Pb3(AsO4)2 (space group P21/c) by r²SCAN -> E_form -1.45 eV atom⁻¹ [measured: formation enthalpy = -1780.2 kJ/mol (298 K)]